Q: What does r2SCAN give for the (210) Ga$_{2}$Zr$_{2}$Sc surface (P4/mbm)?
A: The surface energy is 1.8 J/m2.

Task: estimate the a hydrogen-like model (on r²SCAN+rVV10's band mass) result for a Mg interstitial defect in Sn$_{2}$ZnCdSb$_{4}$ (I$\bar{4}$) (remark: a hydrogen-like estimate).
Answer: defect's donor level, below the conduction-band bottom 0.00 eV and defect's deepest level, from the nearer band edge 0.01 eV

Task: estimate the r2SCAN result for TaHfScO$_{6}$ (P321).
Answer: bulk modulus 213 GPa

Q: What does HSE06 give for Sr$_{3}$CoC$_{3}$N$_{3}$ (P6$_{3}$/m)?
A: The calculated least direct gap is 2.06 eV.